Calculated properties

BiCs<sub>3</sub>SbBr<sub>9</sub> (P3m1), +3.38% [11-20]/[1-100] shear strain
functional: HSE06@PBE
theoretical smallest direct gap: 2.771 eV

AlRuLa<sub>2</sub>O<sub>6</sub> (P4/mmm)
functional: CHGNet 0.3.0 (machine-learned potential)
volume: 11.9 Å³/atom

AgLiClBr (P4/mmm)
functional: PBE
electron effective mass: 0.28 m_e

B6N5P (R3), -3.6% biaxial strain in the (0001) plane
functional: PET-OMat-S (machine-learned potential)
energy relative to the unstrained cell: 52.12 meV/atom
mean in-plane stress, positive in tension: -36.18 GPa